Computed values

compound & system & theory & remark & result \\
\hline
amorphous HfO2 with 6.7 OH per nm² & reaction O-H* + TiCl4 → O-TiCl3* + HCl, 1.19 nm² cell & ωB97M-V//r²SCAN+rVV10 & r2SCAN+rVV10 missed its lab check on barriers; one patch of a glass that a learned potential made & E$_{TS}$ relative to the separated reactants -1.34 eV \\
amorphous Si3N4 with 4.3 NH2 and 4.3 NH per nm² & reaction Mo(CO)6 → MoC6O6(NH2)* (in which the surface's Si-N bond parts, with what it took from the surface in brackets) at a full inhibitor layer of HCOOH (bound by HCOOH + NH2* → CHO2* + NH3; 4.3 per nm²), 1.16 nm² cell & HSE06-D3(BJ)//r²SCAN+rVV10 & not checked against measurements; its edge-sharing tetrahedra may be unusually reactive; one patch of a glass that a learned potential made; the slab has a lower form & E$_{TS}$ relative to the separated reactants 0.79 eV; barrier height measured from the adsorbed state 1.43 eV; change in transition-state energy on inhibition, inhibited minus uninhibited, most favourable site on each surface -0.09 eV; reaction energy from the separated reactants to the adsorbed products -0.74 eV \\
methylated amorphous SiO$_{2}$ with 2.8 Si-CH$_{3}$/nm² and 1.4 OH/nm² (model of SiOCH) & reaction Ru(tmm)(CO)3 → Ru(tmm)(CO)2* + CO (Ru(tmm)(CO)3 = tricarbonyl(trimethylenemethane)ruthenium) at a full inhibitor layer of (dimethylamino)trimethylsilane (bound by SiMe3(NMe2) + H* → SiC3H9* + C2H7N; 0.7 per nm²), 1.45 nm² supercell & HSE06-D3(BJ)//r²SCAN+rVV10 & not checked against measurements; one patch of a glass that a learned potential made; the slab may have a lower form & E$_{TS}$ relative to the separated reactants 1.30 eV; barrier height measured from the adsorbed state 1.93 eV; change in transition-state energy on inhibition, inhibited minus uninhibited, most favourable site on each surface 0.15 eV; reaction energy from the separated reactants to the adsorbed products 1.05 eV; overall reaction energy, separated reactants to separated products 1.31 eV \\
bare (110) face of tungsten & reaction [C4H10O3P]H* + MoO2Cl2 → [C4H10O3P]MoOCl2(OH)* at a full inhibitor layer of butylphosphonic acid (bound by BuPO3H2 → PC4H10O3* + ½ H2; 5.4 per nm²), 1.48 nm² supercell & r²SCAN+rVV10 & not checked against measurements & E$_{TS}$ relative to the separated reactants -0.47 eV; reaction energy from the separated reactants to the adsorbed products -0.76 eV \\
amorphous Al$_{2}$O$_{3}$ with 7.2 OH per 100 Å² of surface & reaction Hf(MeCp)2Me2 → Hf(MeCp)2Me* + Me* (Hf(MeCp)2Me2 = dimethylbis(methylcyclopentadienyl)hafnium), 2.22 nm² supercell & optB88-vdW//r²SCAN+rVV10 & r2SCAN+rVV10 missed its lab check on barriers; a lower path may exist; one patch of a glass that a learned potential made; the slab has a lower form & E$_{TS}$ relative to the separated reactants -0.13 eV \\
a-SiN:H ([H] = 20 at.%, cell composition Si$_{44}$N$_{62}$H$_{26}$) & reaction Si-H + NH3 → Si-NH2 + H2 of one molecule with one Si-H bond, for one representative 1.48 Å bond, attacked Si with Si–H 1.48 Å and Si–N 1.73, 1.74 and 1.81 Å, leaving H bonded to 1 Si & r²SCAN on r²SCAN+rVV10 geometries & barely checked against measurements; the glass is a bond-switching model; probably about 0.2 eV too low, to judge by coupled cluster on molecules; includes a lasting rearrangement of the glass & saddle-point energy (isolated molecule + pristine glass taken as zero) 2.08 eV \\
amorphous SiCN:H with a hydrogen content of 39 at.% (simulation cell Si$_{36}$N$_{22}$C$_{28}$H$_{54}$) & reaction Si-C + NH3 → Si-NH2 + H-C of one molecule with one Si-C bond, a single 1.96 Å bond, picked for its low TS energy, between the attacked Si (bound to 1 N, 3 C) and the leaving C (bound to 1 H, 3 Si, angles to the bond 102°, 111°, 121°) & r²SCAN+rVV10 & barely checked against measurements; the glass is a bond-switching model; probably about 0.2 eV too low, to judge by coupled cluster on molecules & saddle-point energy (isolated molecule + pristine glass taken as zero) 0.50 eV; activation energy relative to the molecule's lowest-energy state next to the bond 0.88 eV \\
amorphous Zn2SiO4 & reaction Si-O + H2O → Si-OH + H-O of one molecule with one Si-O bond, at one 1.62 Å bond picked as typical, with the attacked Si bonded to 4 O, and the leaving O to 1 Si and 2 Zn at angles of 120° and 141° to the bond & PBE0-D3(BJ) on r²SCAN+rVV10 geometries & barely checked against measurements; a learned potential made the glass; other bonds change too; probably about 0.2 eV too low, to judge by coupled cluster on molecules; the search is unsure in glasses with a metal; the highest of 2 saddles; the attacked bond doesn't fully break & saddle-point energy (isolated molecule + pristine glass taken as zero) 0.77 eV \\
bare (0001) face of ruthenium & reaction HfCp(NMe2)3 → C11H22HfN3* + H* (by C-H scission; HfCp(NMe2)3 = (cyclopentadienyl)tris(dimethylamido)hafnium) at a full inhibitor layer of ethanol (bound by EtOH → C2H5O* + ½ H2; 5.7 per nm²), less one molecule per cell,, 1.57 nm² supercell & rev-vdW-DF2//r²SCAN+rVV10 & not checked against measurements; an unconfirmed saddle; the inhibitors move aside, over an unknown barrier & E$_{TS}$ relative to the separated reactants 0.62 eV; barrier height measured from the adsorbed state 1.21 eV; change in transition-state energy on inhibition, inhibited minus uninhibited, most favourable site on each surface 2.95 eV \\
bare (110) face of molybdenum & reaction Ru(tmm)(CO)3 → Ru(tmm)(CO)2* + CO* (Ru(tmm)(CO)3 = tricarbonyl(trimethylenemethane)ruthenium) at a full inhibitor layer of acetic acid (bound by AcOH → C2H3O* + O* + ½ H2; 3.9 per nm²), 1.54 nm² supercell & rev-vdW-DF2//r²SCAN+rVV10 & not checked against measurements; from a constrained structure, not a true saddle & E$_{TS}$ relative to the separated reactants 0.80 eV; barrier height measured from the adsorbed state 1.19 eV; change in transition-state energy on inhibition, inhibited minus uninhibited, most favourable site on each surface 5.55 eV \\
borophosphosilicate glass (BPSG) with 3 B and 2 P atoms per 14 Si atoms (Si$_{28}$B$_{6}$P$_{4}$O$_{75}$ cell) & reaction P=O + H2O → P(OH)-OH of one molecule with one P=O bond, for one 1.45 Å P=O bond chosen for a low-energy transition state, attacked P bonded to 4 O, double-bonded O to 1 P & rev-vdW-DF2 on r²SCAN+rVV10 geometries & barely checked against measurements; the glass is a bond-switching model; other bonds change too; probably about 0.2 eV too low, to judge by coupled cluster on molecules; the highest of 2 saddles; a higher saddle may lie on the way & saddle-point energy (isolated molecule + pristine glass taken as zero) 0.60 eV \\
OH-terminated a-WO$_{3}$ (4.1 OH/nm²) as a model for tungsten native oxide & reaction [C4H12NSi]H* + Hf(NMe2)4 → [C4H12NSi]Hf(NMe2)3* + HNMe2 (Hf(NMe2)4 = tetrakis(dimethylamido)hafnium) at a full inhibitor layer of bis(dimethylamino)dimethylsilane (bound by SiMe2(NMe2)2 + 2 H* → SiC4H13N* + C2H7N; 2.0 per nm²), 1.46 nm² supercell & r²SCAN+rVV10 & not checked against measurements; a structure isn't fully relaxed; from a constrained structure, not a true saddle; one patch of a glass that a learned potential made; other bonds change too; the reference layer relaxed to a lower form & E$_{TS}$ relative to the separated reactants 0.45 eV \\
disordered RuO$_{2}$ layer on Ru(0001), with 3.8 OH per nm² (a model of ruthenium's native oxide) & reaction [C2H3O2]* + HfCl4 → Cl* + [C2H3O2]HfCl3* at a full inhibitor layer of acetic acid (bound by AcOH + OH* → C2H3O2* + H2O; 3.8 per nm²), less one molecule per cell,, 1.57 nm² supercell & rev-vdW-DF2//r²SCAN+rVV10 & not checked against measurements; its electronic state is in doubt; one patch of a glass that a learned potential made; the reference layer relaxed to a lower form & E$_{TS}$ relative to the separated reactants -0.89 eV; barrier height measured from the adsorbed state 0.55 eV; reaction energy from the separated reactants to the adsorbed products -1.30 eV \\
bare Cu$_{2}$O(111) surface & ligand transfer O* + SOCl2 → O-SOCl* + Cl*, which hands Cl to a top Cu atom (originally bonded to 1 O), 1.24 nm² surface cell & r²SCAN+rVV10 & not checked against measurements; a higher saddle may lie on the way; a lower path may exist; the path was followed in a higher electronic state; the saddle covers only a later part of the step; the saddle may be that of another motion & transition state energy with respect to the separated reactants -1.91 eV \\
amorphous SiBCN with 8% H (modelled as Si28B24N54C8H10) & reaction B-C + H2O → B-OH + H-C of one molecule with one B-C bond, at one 1.55 Å bond picked as typical, with the attacked B bonded to 2 N and 1 C, and the leaving C to 2 B and 2 Si at angles of 99°, 111° and 118° to the bond & r²SCAN+rVV10 & barely checked against measurements; the glass is a bond-switching model; this glass's gap and easiest reactions may be those of defects; probably about 0.2 eV too low, to judge by coupled cluster on molecules & saddle-point energy (isolated molecule + pristine glass taken as zero) 1.38 eV; activation energy relative to the molecule's lowest-energy state next to the bond 2.05 eV \\
amorphous InGaZnO$_{4}$ with 6.9 OH per 100 Å² of surface & reaction O-H* + Hf(NMe2)4 → O-Hf(NMe2)3* + HNMe2 (Hf(NMe2)4 = tetrakis(dimethylamido)hafnium) at a full inhibitor layer of butanethiol (bound by BuSH + OH* → C4H9S* + H2O; 5.2 per nm²), 1.16 nm² supercell & optB88-vdW//r²SCAN+rVV10 & not checked against measurements; from a constrained structure, not a true saddle; one patch of a glass that a learned potential made; the slab has a lower form & E$_{TS}$ relative to the separated reactants 4.40 eV; barrier height measured from the adsorbed state 5.43 eV; change in transition-state energy on inhibition, inhibited minus uninhibited, most favourable site on each surface 6.40 eV \\
bare (111) face of copper & reaction Hf(NMe2)4 → C8H23HfN4* + H* (by C-H scission; Hf(NMe2)4 = tetrakis(dimethylamido)hafnium) at a full inhibitor layer of 1-hexyne (bound by BuCCH → C6H9* + ½ H2; 6.1 per nm²), 1.48 nm² supercell & optB88-vdW//r²SCAN+rVV10 & not checked against measurements; a surface atom is drawn up, over an unknown barrier; from a constrained structure, not a true saddle & E$_{TS}$ relative to the separated reactants 4.02 eV; barrier height measured from the adsorbed state 4.66 eV \\
glassy Sc$_{2}$O$_{3}$ & reaction Sc-O + H2O → Sc-OH + H-O of one molecule with one Sc-O bond, attack at the Sc of one ScO7 unit, on a typical 2.31 Å bond whose leaving O is shared by 4 Sc at 90°, 100° and 132° to it & r²SCAN on r²SCAN+rVV10 geometries & barely checked against measurements; a learned potential made the glass; other bonds change too; probably about 0.2 eV too low, to judge by coupled cluster on molecules; the search is unsure in glasses with a metal; a higher saddle may lie on the way & saddle-point energy (isolated molecule + pristine glass taken as zero) 1.86 eV \\
OSG network (SiCOH) of composition Si$_{30}$C$_{10}$O$_{55}$H$_{30}$ with a third as many CH3 groups as silicon atoms & reaction Si-CH3 + H2O → Si-OH + CH4 of one molecule with one Si-CH3 bond, a single 1.83 Å bond, picked for its low product energy, between the attacked Si (bound to 3 O, 1 C) and the leaving C (bound to 3 H, 1 Si, angles to the bond 109°, 112°, 113°) & r²SCAN+rVV10 & barely checked against measurements; the glass is a bond-switching model; probably about 0.2 eV too low, to judge by coupled cluster on molecules & saddle-point energy (isolated molecule + pristine glass taken as zero) 1.47 eV; activation energy relative to the molecule's lowest-energy state next to the bond 1.54 eV \\
porous organosilicate glass (SiCOH) with a CH3:Si ratio of 2:3 (Si$_{27}$C$_{18}$O$_{45}$H$_{54}$ model) & reaction Si-O + HF → Si-F + H-O of one molecule with one Si-O bond, lowest of all such bonds tested & PBE0-D3(BJ) on r²SCAN+rVV10 geometries & barely checked against measurements; the glass is a bond-switching model; probably about 0.2 eV too low, to judge by coupled cluster on molecules & saddle-point energy (isolated molecule + pristine glass taken as zero) 0.80 eV \\
amorphous MoO$_{3}$, OH coverage 4.1 nm⁻² (native MoOx model) & reaction [C2H3O2]* + Ru(tmm)(CO)3 → [C2H3O2]Ru(tmm)(CO)2* + CO (Ru(tmm)(CO)3 = tricarbonyl(trimethylenemethane)ruthenium) at a full inhibitor layer of acetic acid (bound by AcOH + OH* → C2H3O2* + H2O; 4.1 per nm²), less one molecule per cell,, 1.46 nm² supercell & rev-vdW-DF2//r²SCAN+rVV10 & not checked against measurements; a structure isn't fully relaxed; an unconfirmed saddle; one patch of a glass that a learned potential made; the reference layer relaxed to a lower form & E$_{TS}$ relative to the separated reactants 1.35 eV; barrier height measured from the adsorbed state 1.82 eV \\
bare TiN(100) surface & reaction Ru(tmm)(CO)3 → Ru(tmm)(CO)2* + CO* (Ru(tmm)(CO)3 = tricarbonyl(trimethylenemethane)ruthenium) at a full inhibitor layer of butanethiol (bound by BuSH → C4H9S* + ½ H2; 5.6 per nm²), 1.78 nm² supercell & rev-vdW-DF2//r²SCAN+rVV10 & not checked against measurements; from a constrained structure, not a true saddle; the inhibitors move aside, over an unknown barrier; the reference layer relaxed to a lower form & E$_{TS}$ relative to the separated reactants 5.76 eV; change in transition-state energy on inhibition, inhibited minus uninhibited, most favourable site on each surface 6.06 eV \\